| formula | space group | system | method | remark | formation energy [eV per atom] | experiment |
|---|---|---|---|---|---|---|
| tetragonal SnZrTi2O8 | P-4m2 | - | PBE | doubtful: it includes the strain energy of another functional's geometry | -2.63 | - |
| rhombohedral LiAgH3 | R3c | - | PET-MAD-S 1.6 (machine-learned potential) | - | 0.11 | - |
| CsCl-type LiHg | Pm-3m | - | MACE-MPA-0 (machine-learned potential) | - | -0.37 | formation enthalpy = -88 kJ/mol |
| tetragonal Pb5S2Se2Te | I-4m2 | - | PBE | - | -0.33 | - |
| BaSi2O5 | C2/m | - | PBEsol | - | -2.79 | BaSi2O5 (Pnma): formation enthalpy = -585.5 kcal/mol (298 K) |
| tetragonal InSb | P4/mmm | initial space group P4/mmm | PBE | doubtful: it includes the strain energy of another functional's geometry | 0.10 | InSb (zincblende, F-43m): formation enthalpy = -30.5 kJ/mol (300 K) |
| hexagonal WCo | P-6m2 | - | PBEsol | - | 0.22 | - |
| WTiSe4 | P-6m2 | - | PBEsol | doubtful: it includes the strain energy of another functional's geometry | -0.77 | - |
| orthorhombic NiSi | Pmmn | - | RPBE | doubtful: it includes the strain energy of another functional's geometry | -0.39 | NiSi (Pnma): formation enthalpy = -20.6 kcal/mol, or -0.447 eV/atom (298 K) |
| hexagonal Fe3MnSiO7 | P63 | - | PBE+U | - | -2.05 | - |
| tetragonal InGaN2 | P-4m2 | - | PBEsol | - | -0.42 | - |
| Ba2Pt5Pd5 | Cmmm | - | PET-OMat-S (machine-learned potential) | - | -0.45 | - |
| cubic TaW3 | Pm-3n | - | PBEsol | - | 0.12 | - |
| tetragonal CSn9 | I-4 | - | LAK | doubtful: it includes the strain energy of another functional's geometry | 0.29 | - |
| trigonal Ni3Si5P | P3m1 | - | LDA | doubtful: it includes the strain energy of another functional's geometry | -0.40 | - |
| monoclinic AlGaNP | Pc | - | PET-MAD-S 1.6 (machine-learned potential) | - | -0.56 | - |
| ZrTa5C6 | C2/m | - | PBEsol | doubtful: it includes the strain energy of another functional's geometry | -0.73 | - |
| orthorhombic CuSO4 | Pmn21 | - | SevenNet-l3i5 (machine-learned potential) | - | -0.99 | CuSO4 (chalcocyanite, Pnma): formation enthalpy = -771.4 kJ/mol (298.15 K) |
| hexagonal WMoTe4 | P-6m2 | - | rVV10 | - | -0.08 | - |
| Na4SbTaAs4 | I222 | - | LDA | doubtful: it includes the strain energy of another functional's geometry | -0.27 | - |
| hexagonal Li2CdGe | P-6m2 | - | r2SCAN | - | 0.16 | - |
| rhombohedral WMo | R-3m | - | PBE | - | 0.39 | - |
| HfPtSe4 | P2/m | - | optB88-vdW | doubtful: it includes the strain energy of another functional's geometry | -0.79 | - |
| In2Ga2Sb3As | Pmm2 | - | revPBE+D3(BJ) | doubtful: it includes the strain energy of another functional's geometry | -0.06 | - |
| orthorhombic TbWFe11 | Imm2 | - | PBE | - | -0.02 | - |
| orthorhombic B2NSb | Amm2 | - | LDA | doubtful: it includes the strain energy of another functional's geometry | 0.51 | - |
| cubic Er4Ni7Ga6 | Im-3m | - | PBE | - | -0.57 | - |
| hexagonal SnZnS2 | P-6m2 | - | PET-MAD-S 1.6 (machine-learned potential) | doubtful: it includes the strain energy of another functional's geometry | -0.57 | - |
| monoclinic Si5GeN8 | Pm | - | LAK | doubtful: it includes the strain energy of another functional's geometry | -1.09 | - |
| tetragonal Cu6TaNbTe8 | P-42m | - | PET-OMAD-S (machine-learned potential) | - | -0.21 | - |
| tetragonal Hf3TiO8 | P-4m2 | - | r2SCAN | doubtful: it includes the strain energy of another functional's geometry | -3.68 | - |
| monoclinic WZr2TiSi4 | Pm | - | SevenNet-0 (machine-learned potential) | - | -0.71 | - |